Computed values

Ba2Cu2LaO7Tl (Pmm2) / r²SCAN / stiffness matrix element C11 201 GPa / stiffness matrix element C12 69.5 GPa / stiffness matrix element C13 92.7 GPa / stiffness matrix element C22 157 GPa / stiffness matrix element C23 65.5 GPa / stiffness matrix element C33 188 GPa
CoPd4Zn5 (P4/mmm) / r²SCAN / average Bader charge of Co -0.07 e / average Bader charge of Pd -0.48 e / average Bader charge of Zn 0.40 e
InZnZr (Cmmm) / r²SCAN / electronic density of states at the Fermi level N(EF) 0.41 per eV per atom
C24H32N4O6 (P-1) / r2SCAN+rVV10 / shortest H–N distance 1.02 angstrom / shortest H–O distance 1.02 angstrom / shortest C–H distance 1.08 angstrom / shortest C–O distance 1.22 angstrom / shortest C–N distance 1.34 angstrom / shortest C–C bond length 1.38 angstrom